DFT-PBEsol run on (1 1 0)-oriented Au₃Sn₂Ge₂ surface (C2/m, monoclinic), 11.3 Å thick film finished: electronic density of states near the Fermi level (within about 0.2 eV) = 0.405 states/eV per atom
DFT-r2SCAN run on (1 1 0)-oriented TiMnFeAl surface (F4̄3m, cubic), 4.1 Å thick film (remark: doubtful) finished: electronic density of states near the Fermi level (within about 0.2 eV) = 0.596 states/eV per atom, spin polarization around the Fermi energy = -52.66 %, maximum site-projected spin moment = 3.081 Bohr magnetons